DFT results

KPt2Se3 (space group R-3m) / HSE06 + SOC / undoped conductivity over relaxation time (900 K) 0.0019 ×10¹⁸ per Ω m s
ordered AgAlTe1.5Se0.5 (space group C2) / r²SCAN + SOC / undoped conductivity over relaxation time (best conducting, 900 K) 0.00030 ×10¹⁸ per Ω m s / undoped conductivity over relaxation time (second, 900 K) 0.00029 ×10¹⁸ per Ω m s / undoped conductivity over relaxation time (third, 900 K) 0.00028 ×10¹⁸ per Ω m s